Formula & Case & Functional & Remark & Ground-state partial charge on Ru from Bader analysis [e] & Final-state partial charge on Ru from Bader analysis, including the charge of the core hole [e] \\
\hline
0.25 ML O(hcp)/Ru(0001)-(2×2) & surface Ru atom (bonded to O and 9 Ru, and to O of the adsorbate; 1.1 Å below the adsorbate-free surface's top heavy atom; one of 2 alike) beside reacted N2O (split into N2 (on Ru) and O (on Ru)), surface coverage 0.99 nm⁻² & r2SCAN on r2SCAN+rVV10 geometries & other products may be lower & 0.45 & 0.12 \\